Relaxed structures from a DFT study of Ti on Si's site at the threading edge (a-type) dislocation in SiC (P63mc)

They can include metastable forms and reference structures, such as a clean host or a free molecule. Learned potentials proposed many of the starting structures, and made any amorphous part.

The defect in the dipole's cell (C240Si239Ti, charge -2), relaxed in r2SCAN:
480
Lattice="13.9724 -16.1839 0.0157 16.7774 16.1839 -0.0009 0 0 10.0766" pbc="T T T"
Si 7.478 -5.978 0.006
Si 22.857 -5.698 0.014
Si 2.994 -3.282 0.006
Si 8.889 -3.325 0.011
Si 11.839 -3.196 0.009
Si 14.879 -3.153 0.008
Si 18.001 -3.07 0.01
Si 24.535 -3.018 0.016
Si 21.251 -2.877 0.016
Si 9.94 -0.517 0.006
Si 12.96 -0.448 0.007
Si 16.019 -0.404 0.013
Si 19.132 -0.294 0.046
Si 4.062 2.103 0.011
Si 7.666 2.104 0.023
Si 19.854 2.527 0.019
Si 18.209 5.086 0.005
Si 21.2 5.171 0.015
Si 19.655 7.706 0.005
Si 18.163 10.331 0.002
Si 16.795 13.041 0.001
Si 13.723 13.088 0
Si 4.79 -0.783 0.079
Si 7.094 -0.798 0.109
Si 23.333 -0.269 0.13
C 5.942 -3.485 1.849
C 14.869 -13.97 1.896
C 13.515 -11.273 1.894
C 16.644 -11.322 1.905
C 10.461 -11.226 1.884
C 9.006 -8.584 1.884
C 12.045 -8.595 1.891
C 15.116 -8.599 1.899
C 18.229 -8.58 1.903
C 21.331 -8.528 1.909
C 7.476 -6.01 1.878
C 10.493 -5.952 1.889
C 13.517 -5.907 1.896
C 16.591 -5.87 1.899
C 19.72 -5.746 1.905
C 22.848 -5.676 1.913
C 3.006 -3.281 1.888
C 8.884 -3.348 1.888
C 11.829 -3.219 1.897
C 14.851 -3.178 1.899
C 17.943 -3.106 1.902
C 24.573 -3.028 1.907
C 21.184 -2.83 1.902
C 4.658 -0.702 1.926
C 7.256 -0.743 1.943
C 1.835 -0.502 1.874
C 10.014 -0.534 1.885
C 12.953 -0.46 1.892
C 15.953 -0.42 1.899
C 26.589 -0.391 1.892
C 29.609 -0.443 1.895
C 18.953 -0.318 1.905
C 4.135 2.083 1.895
C 7.539 2.065 1.905
C 10.803 2.224 1.895
C 13.911 2.288 1.888
C 16.911 2.338 1.878
C 28.554 2.263 1.885
C 25.574 2.364 1.865
C 19.814 2.482 1.879
C 22.649 2.504 1.856
C 5.836 4.814 1.892
C 8.993 4.899 1.901
C 12.12 4.984 1.894
C 15.189 5.012 1.887
C 24.219 5.042 1.878
C 18.194 5.061 1.882
C 21.197 5.114 1.883
C 22.724 7.641 1.881
C 10.461 7.705 1.895
C 13.568 7.699 1.89
C 16.622 7.695 1.886
C 19.653 7.674 1.881
C 21.19 10.204 1.876
C 18.168 10.315 1.884
C 12.037 10.41 1.89
C 15.13 10.37 1.887
C 16.805 13.023 1.888
C 13.746 13.067 1.89
C 23.607 -0.183 1.962
Si 13.231 -14.861 2.523
Si 11.94 -12.155 2.521
Si 15.033 -12.189 2.52
Si 10.511 -9.479 2.523
Si 13.568 -9.496 2.524
Si 16.672 -9.505 2.524
Si 19.794 -9.506 2.524
Si 8.996 -6.855 2.525
Si 5.94 -6.829 2.524
Si 12.02 -6.832 2.525
Si 15.077 -6.8 2.526
Si 18.191 -6.732 2.527
Si 21.303 -6.649 2.528
Si 4.433 -4.265 2.517
Si 7.441 -4.296 2.518
Si 10.401 -4.201 2.524
Si 13.385 -4.121 2.526
Si 16.46 -4.066 2.528
Si 26.088 -3.969 2.535
Si 19.635 -3.875 2.533
Si 22.857 -3.762 2.539
Si 5.953 -1.79 2.512
Si 8.702 -1.598 2.525
Si 3.176 -1.522 2.532
Si 11.553 -1.432 2.523
Si 14.536 -1.386 2.525
Si 17.588 -1.325 2.534
Si 28.011 -1.336 2.529
Si 24.922 -1.233 2.545
Si 5.77 0.934 2.463
Si 2.39 1.244 2.502
Si 9.316 1.199 2.506
Si 12.466 1.32 2.517
Si 15.511 1.36 2.523
Si 18.475 1.45 2.519
Si 26.963 1.372 2.518
Si 24.029 1.514 2.508
Si 4.229 3.903 2.497
Si 7.442 3.901 2.499
Si 10.613 4.03 2.511
Si 13.706 4.08 2.517
Si 16.741 4.11 2.518
Si 25.687 4.102 2.518
Si 19.726 4.199 2.529
Si 22.685 4.211 2.526
Si 8.931 6.743 2.514
Si 12.034 6.796 2.517
Si 15.11 6.791 2.519
Si 18.143 6.8 2.522
Si 21.183 6.822 2.526
Si 24.242 6.766 2.523
Si 19.656 9.395 2.523
Si 13.568 9.494 2.518
Si 16.631 9.453 2.52
Si 10.443 9.554 2.516
Si 15.233 12.146 2.519
Si 18.25 12.064 2.521
Si 17.06 14.799 2.515
Si 20.75 -0.887 2.584
Si 21.264 1.503 2.573
C 5.942 -1.875 4.329
C 13.28 -14.865 4.423
C 11.962 -12.161 4.417
C 15.048 -12.194 4.421
C 10.52 -9.478 4.414
C 13.573 -9.502 4.42
C 16.671 -9.514 4.427
C 19.793 -9.522 4.433
C 8.999 -6.857 4.407
C 5.937 -6.83 4.404
C 12.017 -6.841 4.416
C 15.066 -6.81 4.425
C 18.176 -6.759 4.434
C 21.299 -6.672 4.436
C 4.427 -4.289 4.39
C 7.442 -4.323 4.393
C 10.395 -4.223 4.407
C 13.36 -4.137 4.42
C 16.431 -4.078 4.431
C 26.104 -3.976 4.438
C 19.599 -3.946 4.444
C 22.848 -3.789 4.447
C 8.728 -1.672 4.405
C 3.216 -1.542 4.407
C 11.517 -1.457 4.418
C 14.501 -1.407 4.422
C 17.584 -1.331 4.427
C 28.037 -1.342 4.425
C 24.932 -1.242 4.411
C 20.797 -1.14 4.448
C 5.697 1.03 4.413
C 2.426 1.248 4.415
C 9.285 1.192 4.423
C 12.415 1.308 4.421
C 15.463 1.345 4.42
C 18.454 1.422 4.411
C 27.011 1.367 4.414
C 21.324 1.609 4.413
C 24.075 1.591 4.384
C 4.231 3.912 4.409
C 7.43 3.875 4.414
C 10.597 4.015 4.416
C 13.683 4.066 4.416
C 16.722 4.091 4.414
C 25.71 4.114 4.412
C 19.713 4.205 4.408
C 22.709 4.285 4.402
C 8.923 6.723 4.418
C 12.025 6.784 4.417
C 15.101 6.78 4.414
C 18.132 6.796 4.408
C 21.176 6.836 4.404
C 24.253 6.789 4.407
C 16.634 9.448 4.41
C 19.65 9.391 4.402
C 10.441 9.539 4.421
C 13.572 9.486 4.417
C 15.256 12.139 4.412
C 18.266 12.057 4.402
C 17.103 14.784 4.411
Ti 23.058 -0.192 4.753
Si 14.888 -13.978 5.044
Si 13.52 -11.285 5.041
Si 16.642 -11.329 5.038
Si 10.468 -11.237 5.043
Si 9.01 -8.586 5.044
Si 12.044 -8.605 5.043
Si 15.112 -8.606 5.043
Si 18.223 -8.591 5.044
Si 21.33 -8.535 5.045
Si 7.472 -6.028 5.043
Si 10.488 -5.967 5.044
Si 13.505 -5.916 5.045
Si 16.58 -5.874 5.047
Si 19.703 -5.77 5.045
Si 22.849 -5.679 5.044
Si 5.937 -3.527 5.048
Si 8.874 -3.404 5.049
Si 3.028 -3.296 5.036
Si 11.804 -3.235 5.044
Si 14.824 -3.186 5.045
Si 17.928 -3.101 5.047
Si 21.133 -2.891 5.047
Si 4.769 -0.722 5.002
Si 12.91 -0.475 5.048
Si 29.637 -0.452 5.05
Si 15.944 -0.436 5.042
Si 26.542 -0.399 5.034
Si 19.083 -0.33 5.02
Si 7.53 2.027 5.038
Si 4.127 2.096 5.02
Si 10.782 2.215 5.039
Si 28.569 2.245 5.042
Si 13.889 2.268 5.042
Si 16.916 2.304 5.045
Si 25.58 2.344 5.043
Si 19.855 2.436 5.03
Si 22.684 2.55 5.031
Si 5.832 4.805 5.029
Si 8.985 4.877 5.027
Si 12.111 4.97 5.034
Si 15.183 4.993 5.038
Si 18.192 5.042 5.04
Si 21.196 5.106 5.035
Si 24.235 5.054 5.041
Si 22.72 7.633 5.041
Si 10.458 7.696 5.032
Si 13.566 7.692 5.036
Si 16.62 7.685 5.038
Si 19.648 7.665 5.04
Si 21.185 10.189 5.041
Si 18.173 10.309 5.037
Si 12.038 10.416 5.036
Si 15.136 10.368 5.037
Si 16.828 13.018 5.036
Si 13.764 13.076 5.031
Si 24.578 -2.979 5.053
Si 7.233 -0.984 5.087
Si 9.956 -0.553 5.065
Si 1.9 -0.512 5.056
C 14.878 -13.97 6.939
C 13.516 -11.27 6.931
C 16.637 -11.315 6.934
C 10.459 -11.233 6.929
C 9.013 -8.566 6.924
C 12.044 -8.59 6.93
C 15.115 -8.594 6.936
C 18.231 -8.588 6.944
C 21.333 -8.542 6.945
C 7.479 -5.996 6.918
C 10.489 -5.937 6.926
C 13.511 -5.899 6.934
C 16.595 -5.865 6.943
C 19.726 -5.759 6.949
C 22.856 -5.705 6.946
C 5.941 -3.502 6.909
C 3.026 -3.288 6.905
C 8.857 -3.341 6.916
C 11.801 -3.214 6.928
C 14.84 -3.174 6.936
C 17.966 -3.094 6.947
C 5.118 -0.79 6.876
C 6.76 -0.807 6.891
C 2.028 -0.514 6.937
C 9.802 -0.541 6.943
C 12.87 -0.466 6.935
C 15.914 -0.43 6.932
C 26.588 -0.408 6.927
C 29.671 -0.449 6.938
C 18.945 -0.343 6.911
C 23.51 -0.331 6.855
C 4.12 2.107 6.924
C 7.601 2.093 6.934
C 10.815 2.233 6.934
C 13.902 2.284 6.933
C 16.906 2.326 6.932
C 25.546 2.322 6.928
C 28.56 2.255 6.93
C 19.783 2.546 6.903
C 22.666 2.572 6.908
C 5.841 4.796 6.93
C 9.008 4.907 6.923
C 12.125 4.988 6.927
C 15.187 5.014 6.927
C 18.18 5.089 6.921
C 24.23 5.074 6.921
C 21.195 5.167 6.906
C 10.467 7.7 6.928
C 13.57 7.704 6.928
C 16.618 7.71 6.923
C 19.648 7.698 6.917
C 22.727 7.67 6.917
C 21.188 10.217 6.915
C 18.172 10.329 6.918
C 12.038 10.412 6.931
C 15.136 10.383 6.926
C 16.832 13.03 6.92
C 13.76 13.074 6.924
C 24.567 -3.037 6.954
C 21.235 -2.875 6.961
Si 4.564 -2.5 7.546
Si 25.125 0.541 7.531
Si 22.344 0.863 7.547
Si 16.531 -13.116 7.567
Si 13.366 -13.049 7.564
Si 12.002 -10.363 7.564
Si 15.089 -10.395 7.563
Si 18.235 -10.436 7.565
Si 8.98 -10.304 7.566
Si 7.49 -7.713 7.564
Si 10.525 -7.695 7.565
Si 13.568 -7.69 7.564
Si 16.657 -7.68 7.565
Si 19.769 -7.612 7.567
Si 22.87 -7.561 7.567
Si 5.947 -5.187 7.564
Si 8.954 -5.089 7.568
Si 11.96 -4.999 7.564
Si 15.012 -4.969 7.564
Si 18.112 -4.898 7.565
Si 21.276 -4.753 7.571
Si 24.467 -4.833 7.568
Si 7.326 -2.54 7.569
Si 10.235 -2.324 7.565
Si 13.247 -2.256 7.563
Si 16.316 -2.212 7.563
Si 26.229 -2.172 7.566
Si 19.474 -2.079 7.572
Si 23.029 -2.04 7.563
Si 3.749 0.336 7.566
Si 8.085 0.338 7.585
Si 0.552 0.443 7.557
Si 11.24 0.454 7.568
Si 14.313 0.5 7.564
Si 17.339 0.55 7.559
Si 28.195 0.486 7.562
Si 20.134 0.858 7.564
Si 5.852 2.927 7.567
Si 9.145 3.098 7.556
Si 12.306 3.192 7.559
Si 15.363 3.23 7.561
Si 27.091 3.182 7.563
Si 18.296 3.348 7.561
Si 24.157 3.339 7.566
Si 21.218 3.465 7.559
Si 7.399 5.782 7.552
Si 10.534 5.875 7.553
Si 13.636 5.913 7.556
Si 16.666 5.952 7.56
Si 19.673 5.976 7.563
Si 22.726 5.951 7.563
Si 21.188 8.501 7.561
Si 12.021 8.612 7.555
Si 15.102 8.608 7.557
Si 18.143 8.581 7.559
Si 19.717 11.15 7.558
Si 13.62 11.296 7.554
Si 16.693 11.259 7.556
Si 18.408 13.896 7.555
Si 15.361 13.963 7.552
C 8.971 -10.297 9.446
C 7.494 -7.695 9.444
C 5.953 -5.155 9.436
C 4.509 -2.485 9.429
C 7.384 -2.501 9.438
C 3.562 0.365 9.433
C 8.277 0.376 9.443
C 25.033 0.57 9.445
C 27.064 3.203 9.443
C 15.395 3.254 9.449
C 24.122 3.342 9.432
C 18.329 3.358 9.437
C 21.215 3.514 9.424
C 16.678 5.961 9.447
C 19.676 5.998 9.441
C 22.73 5.972 9.44
C 21.194 8.517 9.442
C 18.142 8.592 9.446
C 19.706 11.158 9.447
C 18.363 13.908 9.446
C 15.322 13.97 9.449
C 14.436 -15.725 9.456
C 16.507 -13.106 9.469
C 13.339 -13.034 9.457
C 11.995 -10.35 9.454
C 15.085 -10.386 9.464
C 18.238 -10.439 9.471
C 10.528 -7.685 9.453
C 13.573 -7.678 9.46
C 16.663 -7.675 9.466
C 19.77 -7.608 9.472
C 22.872 -7.561 9.475
C 8.971 -5.071 9.452
C 11.977 -4.983 9.459
C 15.029 -4.957 9.463
C 18.124 -4.891 9.467
C 21.28 -4.762 9.479
C 24.457 -4.838 9.471
C 10.284 -2.3 9.455
C 13.293 -2.24 9.46
C 16.358 -2.198 9.465
C 26.191 -2.172 9.468
C 19.518 -2.083 9.476
C 22.977 -2.06 9.497
C 11.341 0.477 9.451
C 14.391 0.52 9.456
C 28.133 0.5 9.453
C 17.45 0.577 9.454
C 20.419 0.852 9.457
C 22.049 0.855 9.454
C 5.859 2.885 9.465
C 9.175 3.113 9.464
C 12.341 3.21 9.458
C 7.4 5.781 9.459
C 10.544 5.885 9.459
C 13.649 5.925 9.453
C 12.022 8.616 9.455
C 15.103 8.615 9.451
C 13.608 11.299 9.452
C 16.68 11.269 9.45
Si 14.826 -13.964 10.083
Si 13.496 -11.264 10.081
Si 16.623 -11.309 10.085
Si 10.437 -11.229 10.079
Si 9.003 -8.568 10.083
Si 12.041 -8.584 10.082
Si 15.115 -8.585 10.082
Si 18.234 -8.578 10.082
Si 21.335 -8.529 10.086
Si 10.498 -5.933 10.083
Si 13.525 -5.886 10.083
Si 16.61 -5.849 10.082
Si 19.735 -5.743 10.084
Si 5.941 -3.44 10.065
Si 1.896 -0.502 10.069
Si 26.492 -0.385 10.088
Si 29.588 -0.437 10.087
Si 10.871 2.247 10.079
Si 13.962 2.298 10.078
Si 16.97 2.345 10.076
Si 25.488 2.326 10.069
Si 28.505 2.261 10.078
Si 22.595 2.533 10.082
Si 5.843 4.797 10.069
Si 9.025 4.922 10.077
Si 12.148 5.001 10.076
Si 15.211 5.026 10.076
Si 24.205 5.056 10.083
Si 10.475 7.711 10.073
Si 13.576 7.714 10.075
Si 16.626 7.712 10.078
Si 22.729 7.673 10.082
Si 21.193 10.234 10.08
Si 12.029 10.425 10.072
Si 15.125 10.39 10.075

The defect in the dipole's cell (C240Si239Ti, charge +2), relaxed in r2SCAN:
480
Lattice="13.9724 -16.1839 0.0157 16.7774 16.1839 -0.0009 0 0 10.0766" pbc="T T T"
Si 21.331 -8.547 0.015
Si 19.748 -5.754 0.016
Si 22.88 -5.738 0.014
Si 3.008 -3.261 0.004
Si 11.863 -3.206 0.009
Si 14.903 -3.154 0.009
Si 24.565 -3.048 0.013
Si 21.304 -2.919 0.013
Si 9.963 -0.532 0.007
Si 12.976 -0.452 0.009
Si 16.029 -0.395 0.017
Si 26.495 -0.403 0.015
Si 23.336 -0.282 0.045
Si 7.636 2.069 0.017
Si 10.854 2.237 0.005
Si 13.939 2.308 0.006
Si 9.003 4.902 0.006
Si 12.129 4.996 0.004
Si 10.472 7.686 0.001
Si 16.807 13.049 0
Si 4.82 -0.754 0.06
Si 19.172 -0.266 0.073
C 5.968 -3.462 1.842
C 7.389 -1.002 1.79
C 22.634 2.54 1.835
C 19.716 2.605 1.836
C 14.82 -13.956 1.9
C 13.489 -11.271 1.897
C 16.611 -11.299 1.91
C 10.429 -11.244 1.886
C 9.002 -8.588 1.878
C 12.04 -8.607 1.891
C 15.112 -8.586 1.902
C 18.23 -8.577 1.911
C 21.329 -8.55 1.914
C 7.484 -6.009 1.87
C 10.514 -5.976 1.882
C 13.533 -5.906 1.897
C 16.618 -5.852 1.903
C 19.746 -5.754 1.916
C 22.888 -5.748 1.912
C 8.936 -3.411 1.87
C 3.037 -3.237 1.887
C 11.865 -3.226 1.898
C 14.894 -3.171 1.902
C 18.018 -3.07 1.908
C 24.59 -3.064 1.907
C 21.317 -2.984 1.916
C 4.728 -0.619 1.931
C 1.85 -0.481 1.874
C 10.062 -0.541 1.898
C 12.996 -0.459 1.895
C 16.013 -0.4 1.905
C 26.521 -0.409 1.903
C 29.59 -0.441 1.899
C 23.414 -0.25 1.926
C 19.09 -0.19 1.946
C 7.475 1.954 1.906
C 4.033 2.143 1.894
C 10.785 2.21 1.897
C 13.893 2.295 1.891
C 25.499 2.324 1.879
C 28.507 2.255 1.891
C 16.879 2.38 1.874
C 5.812 4.796 1.899
C 8.963 4.853 1.906
C 12.102 4.971 1.897
C 15.163 5.033 1.887
C 24.208 5.048 1.869
C 18.148 5.12 1.872
C 21.18 5.146 1.875
C 10.461 7.665 1.898
C 13.561 7.699 1.891
C 16.609 7.726 1.883
C 19.649 7.702 1.876
C 22.723 7.654 1.873
C 21.203 10.227 1.87
C 18.18 10.344 1.882
C 12.047 10.391 1.891
C 15.135 10.382 1.886
C 16.818 13.038 1.886
C 13.756 13.065 1.889
Si 13.195 -14.856 2.529
Si 11.916 -12.158 2.525
Si 15.003 -12.176 2.528
Si 10.502 -9.488 2.522
Si 13.563 -9.494 2.527
Si 16.66 -9.488 2.53
Si 19.788 -9.515 2.532
Si 9.005 -6.859 2.52
Si 5.947 -6.815 2.518
Si 12.038 -6.846 2.524
Si 15.093 -6.789 2.528
Si 18.208 -6.729 2.532
Si 21.322 -6.684 2.534
Si 7.463 -4.301 2.512
Si 4.449 -4.241 2.512
Si 10.451 -4.239 2.52
Si 13.421 -4.124 2.527
Si 16.509 -4.045 2.529
Si 26.123 -3.997 2.534
Si 19.707 -3.888 2.536
Si 22.932 -3.901 2.538
Si 5.979 -1.765 2.518
Si 8.826 -1.695 2.524
Si 3.213 -1.473 2.538
Si 11.604 -1.443 2.529
Si 14.584 -1.385 2.52
Si 17.702 -1.274 2.512
Si 24.866 -1.28 2.532
Si 27.993 -1.344 2.531
Si 5.51 1.095 2.511
Si 9.323 1.168 2.523
Si 2.325 1.274 2.513
Si 12.454 1.314 2.52
Si 15.488 1.382 2.515
Si 26.922 1.361 2.523
Si 18.428 1.502 2.494
Si 23.949 1.465 2.517
Si 4.178 3.946 2.511
Si 7.404 3.859 2.514
Si 10.594 4.014 2.517
Si 13.685 4.089 2.519
Si 25.657 4.083 2.519
Si 16.704 4.155 2.513
Si 19.669 4.316 2.518
Si 22.676 4.271 2.519
Si 8.92 6.711 2.521
Si 12.033 6.778 2.521
Si 15.101 6.813 2.52
Si 24.238 6.778 2.518
Si 18.125 6.855 2.518
Si 21.179 6.861 2.519
Si 19.664 9.426 2.519
Si 10.47 9.498 2.519
Si 13.582 9.489 2.519
Si 16.639 9.482 2.52
Si 18.272 12.095 2.521
Si 15.252 12.153 2.519
Si 17.064 14.809 2.517
Ti 21.429 -0.971 2.562
Si 21.157 1.928 2.606
C 5.974 -1.835 4.325
C 21.161 1.662 4.342
C 13.251 -14.863 4.427
C 11.938 -12.168 4.42
C 15.028 -12.183 4.426
C 10.506 -9.499 4.413
C 13.571 -9.501 4.422
C 16.67 -9.492 4.432
C 19.789 -9.527 4.44
C 9.003 -6.87 4.402
C 12.032 -6.854 4.415
C 5.942 -6.826 4.397
C 15.089 -6.796 4.428
C 18.212 -6.726 4.439
C 21.323 -6.69 4.442
C 4.447 -4.267 4.381
C 7.459 -4.323 4.386
C 10.432 -4.249 4.4
C 13.396 -4.139 4.421
C 16.49 -4.055 4.434
C 26.154 -4.012 4.436
C 22.963 -3.921 4.449
C 19.718 -3.847 4.449
C 8.78 -1.714 4.395
C 3.25 -1.506 4.41
C 11.541 -1.473 4.419
C 14.507 -1.411 4.417
C 28.055 -1.357 4.425
C 17.587 -1.329 4.403
C 24.966 -1.309 4.42
C 21.904 -1.217 4.433
C 5.592 1.09 4.429
C 9.265 1.167 4.432
C 2.389 1.271 4.42
C 12.389 1.303 4.425
C 26.975 1.349 4.417
C 15.417 1.372 4.419
C 23.994 1.432 4.405
C 18.324 1.544 4.404
C 4.196 3.936 4.418
C 7.403 3.853 4.422
C 10.578 4.001 4.421
C 13.663 4.073 4.419
C 16.682 4.149 4.411
C 25.666 4.067 4.413
C 22.672 4.216 4.396
C 19.67 4.255 4.397
C 8.919 6.701 4.424
C 12.028 6.768 4.421
C 15.097 6.801 4.414
C 18.126 6.832 4.402
C 21.176 6.838 4.396
C 24.235 6.762 4.402
C 19.664 9.41 4.396
C 10.476 9.489 4.425
C 13.592 9.478 4.417
C 16.648 9.468 4.407
C 15.282 12.141 4.411
C 18.291 12.079 4.4
C 17.118 14.795 4.412
Si 10.442 -11.257 5.044
Si 13.503 -11.28 5.046
Si 16.62 -11.306 5.047
Si 9.001 -8.602 5.041
Si 12.041 -8.617 5.044
Si 15.113 -8.596 5.047
Si 7.48 -6.031 5.037
Si 10.504 -5.99 5.042
Si 13.522 -5.922 5.046
Si 5.956 -3.515 5.037
Si 8.914 -3.443 5.044
Si 3.05 -3.268 5.033
Si 11.834 -3.251 5.045
Si 14.857 -3.189 5.049
Si 4.801 -0.672 5.01
Si 26.598 -0.418 5.046
Si 23.525 -0.315 5.026
Si 4.068 2.135 5.043
Si 10.754 2.208 5.05
Si 28.546 2.243 5.048
Si 13.839 2.288 5.049
Si 25.534 2.298 5.048
Si 19.732 2.521 5.045
Si 22.634 2.466 5.036
Si 5.808 4.803 5.038
Si 8.967 4.858 5.034
Si 12.09 4.964 5.04
Si 15.144 5.03 5.042
Si 24.208 5.028 5.041
Si 18.151 5.099 5.043
Si 21.18 5.116 5.032
Si 22.718 7.639 5.037
Si 10.465 7.66 5.039
Si 13.562 7.693 5.039
Si 16.613 7.714 5.038
Si 19.65 7.688 5.036
Si 21.198 10.207 5.036
Si 18.187 10.33 5.035
Si 12.064 10.383 5.039
Si 15.15 10.373 5.038
Si 16.849 13.027 5.037
Si 13.796 13.058 5.036
Si 14.858 -13.965 5.052
Si 18.23 -8.58 5.051
Si 21.329 -8.557 5.054
Si 16.607 -5.864 5.051
Si 19.755 -5.753 5.053
Si 22.897 -5.764 5.057
Si 17.992 -3.092 5.058
Si 24.643 -3.075 5.055
Si 21.392 -2.956 5.077
Si 7.305 -1.072 5.128
Si 9.981 -0.566 5.065
Si 1.912 -0.495 5.058
Si 12.906 -0.473 5.054
Si 29.652 -0.45 5.054
Si 15.86 -0.385 5.058
Si 18.625 -0.09 5.137
Si 7.484 2.015 5.05
Si 16.8 2.402 5.058
C 14.856 -13.964 6.944
C 13.499 -11.27 6.935
C 16.619 -11.305 6.941
C 10.438 -11.245 6.928
C 9.005 -8.576 6.919
C 12.04 -8.597 6.93
C 15.113 -8.587 6.939
C 18.232 -8.583 6.949
C 7.485 -5.997 6.91
C 10.5 -5.951 6.922
C 13.523 -5.9 6.935
C 16.614 -5.854 6.946
C 5.951 -3.497 6.894
C 8.884 -3.359 6.904
C 3.043 -3.269 6.903
C 11.822 -3.223 6.928
C 14.865 -3.169 6.938
C 5.143 -0.777 6.877
C 6.782 -0.81 6.892
C 9.816 -0.555 6.937
C 2.037 -0.503 6.94
C 12.877 -0.469 6.938
C 15.913 -0.412 6.938
C 26.597 -0.418 6.936
C 29.677 -0.449 6.942
C 18.944 -0.316 6.906
C 23.549 -0.332 6.91
C 4.091 2.122 6.938
C 7.582 2.083 6.941
C 10.797 2.225 6.944
C 28.537 2.249 6.936
C 13.878 2.293 6.939
C 25.52 2.305 6.93
C 16.867 2.364 6.938
C 22.631 2.547 6.891
C 19.746 2.572 6.899
C 5.825 4.791 6.938
C 8.991 4.893 6.93
C 12.109 4.983 6.932
C 15.165 5.034 6.928
C 18.16 5.119 6.916
C 24.206 5.061 6.916
C 21.18 5.176 6.896
C 10.466 7.68 6.934
C 13.565 7.705 6.93
C 16.614 7.729 6.921
C 19.646 7.715 6.911
C 22.722 7.675 6.911
C 21.195 10.229 6.908
C 18.182 10.345 6.915
C 12.05 10.398 6.933
C 15.144 10.388 6.925
C 16.846 13.038 6.92
C 13.775 13.068 6.925
C 21.331 -8.555 6.952
C 19.749 -5.751 6.952
C 22.876 -5.737 6.956
C 18.003 -3.078 6.951
C 24.592 -3.062 6.952
C 21.3 -2.876 6.971
Si 7.352 -2.57 7.547
Si 4.582 -2.485 7.543
Si 22.337 0.85 7.545
Si 21.198 3.486 7.543
Si 16.503 -13.103 7.574
Si 13.347 -13.046 7.569
Si 11.988 -10.368 7.565
Si 15.074 -10.387 7.568
Si 18.221 -10.434 7.572
Si 8.966 -10.31 7.561
Si 7.489 -7.712 7.558
Si 10.524 -7.706 7.562
Si 13.566 -7.692 7.566
Si 16.659 -7.676 7.57
Si 19.773 -7.621 7.573
Si 22.874 -7.592 7.576
Si 5.956 -5.183 7.556
Si 8.969 -5.107 7.561
Si 11.972 -5.009 7.563
Si 15.025 -4.972 7.567
Si 18.132 -4.899 7.571
Si 24.485 -4.863 7.573
Si 21.306 -4.787 7.577
Si 10.256 -2.337 7.562
Si 13.264 -2.262 7.565
Si 16.333 -2.208 7.569
Si 26.252 -2.19 7.57
Si 19.513 -2.088 7.567
Si 23.071 -2.077 7.577
Si 3.751 0.347 7.566
Si 8.11 0.337 7.57
Si 0.555 0.449 7.56
Si 11.242 0.45 7.573
Si 14.293 0.516 7.577
Si 25.16 0.542 7.568
Si 28.206 0.481 7.571
Si 17.282 0.609 7.597
Si 20.12 0.894 7.557
Si 5.827 2.926 7.574
Si 9.123 3.088 7.565
Si 12.279 3.195 7.567
Si 27.073 3.177 7.566
Si 15.318 3.263 7.572
Si 24.135 3.331 7.554
Si 18.255 3.392 7.559
Si 7.384 5.769 7.559
Si 10.518 5.859 7.56
Si 13.613 5.921 7.561
Si 16.641 5.98 7.56
Si 19.659 6.001 7.557
Si 22.716 5.962 7.557
Si 21.187 8.516 7.556
Si 12.018 8.598 7.559
Si 15.095 8.618 7.558
Si 18.141 8.601 7.556
Si 19.726 11.167 7.554
Si 13.63 11.289 7.557
Si 16.701 11.269 7.555
Si 18.421 13.908 7.555
Si 15.377 13.963 7.554
C 8.955 -10.302 9.441
C 7.492 -7.695 9.437
C 10.526 -7.696 9.448
C 5.961 -5.15 9.428
C 8.986 -5.088 9.441
C 4.527 -2.466 9.432
C 7.41 -2.539 9.4
C 3.567 0.376 9.437
C 8.306 0.367 9.423
C 20.409 0.893 9.439
C 22.041 0.868 9.434
C 27.034 3.19 9.45
C 24.102 3.337 9.422
C 18.295 3.394 9.423
C 21.2 3.537 9.408
C 16.654 5.985 9.444
C 19.661 6.019 9.435
C 22.719 5.981 9.433
C 21.192 8.529 9.437
C 18.137 8.61 9.443
C 19.715 11.177 9.444
C 16.684 11.279 9.449
C 18.373 13.921 9.446
C 15.328 13.972 9.45
C 14.431 -15.721 9.461
C 16.475 -13.094 9.475
C 13.31 -13.035 9.462
C 11.974 -10.358 9.455
C 15.065 -10.379 9.468
C 18.224 -10.438 9.478
C 13.568 -7.679 9.462
C 16.664 -7.668 9.471
C 19.773 -7.61 9.478
C 22.873 -7.586 9.48
C 11.988 -4.989 9.458
C 15.044 -4.954 9.465
C 18.147 -4.881 9.473
C 24.468 -4.856 9.473
C 21.306 -4.784 9.48
C 10.304 -2.31 9.453
C 13.316 -2.241 9.461
C 16.387 -2.187 9.468
C 26.2 -2.183 9.47
C 19.569 -2.062 9.484
C 23.009 -2.077 9.485
C 11.355 0.47 9.455
C 14.402 0.529 9.463
C 28.12 0.492 9.463
C 17.459 0.603 9.468
C 25.026 0.556 9.463
C 5.834 2.876 9.473
C 9.15 3.093 9.476
C 12.322 3.206 9.463
C 15.368 3.273 9.453
C 7.385 5.767 9.467
C 10.526 5.864 9.465
C 13.627 5.929 9.456
C 12.014 8.604 9.458
C 15.093 8.624 9.45
C 13.611 11.297 9.453
Si 19.817 2.577 10.048
Si 22.576 2.552 10.046
Si 14.8 -13.958 10.087
Si 13.477 -11.262 10.085
Si 16.6 -11.297 10.089
Si 10.419 -11.234 10.08
Si 8.999 -8.569 10.077
Si 12.036 -8.591 10.081
Si 15.109 -8.579 10.086
Si 18.23 -8.578 10.089
Si 7.486 -5.978 10.074
Si 10.511 -5.947 10.078
Si 13.535 -5.889 10.083
Si 16.623 -5.844 10.086
Si 5.954 -3.438 10.053
Si 8.917 -3.35 10.07
Si 18.036 -3.061 10.085
Si 7.119 -0.834 10.078
Si 1.9 -0.492 10.067
Si 29.589 -0.439 10.089
Si 4.026 2.123 10.075
Si 25.466 2.322 10.077
Si 28.485 2.258 10.083
Si 16.936 2.381 10.075
Si 5.824 4.792 10.074
Si 15.186 5.049 10.078
Si 18.182 5.128 10.07
Si 24.192 5.064 10.069
Si 21.186 5.202 10.077
Si 13.568 7.716 10.077
Si 16.616 7.737 10.076
Si 19.649 7.732 10.076
Si 22.727 7.688 10.074
Si 21.198 10.248 10.073
Si 12.04 10.408 10.075
Si 15.131 10.397 10.075
Si 18.17 10.352 10.076
Si 13.739 13.08 10.075
